Computed values

crystal	space group	functional	result
AsScSe$_2$Te	R3m	r2SCAN+D3(BJ)	ΔH$_f$ -0.82 eV/atom
Cd6S4TeSe	R3	MACE-MPA-0 (machine-learned potential)	C$_{44}$ 12.15 GPa